Simulation summary

With HISS, we obtain for ilmenite TiFeO3 (space group R-3) a net magnetization of 0.80 Bohr magnetons per atom.

With AM05, we obtain for NaRhF6 (space group R-3) (-2.4% biaxial strain in the (0001) plane) a net magnetization of 0.25 Bohr magnetons per atom.